{"formula": "diffusion of the interstitial O along the Σ5 (310)[001] symmetric tilt grain boundary in fluorite CoSi2", "xc": "r2SCAN meta-GGA", "remark": "not checked against measurements", "E_seg relative to the same defect in bulk CoSi2 (negative = bound) [eV]": -1.50}